Calculated properties

| Compound | Space group | Functional | Remark | Hole mass (harmonic mean over directions) [m_e] |
|---|---|---|---|---|
| GaBiCl6 | R-3 | r2SCAN meta-GGA | doubtful | 1.537 |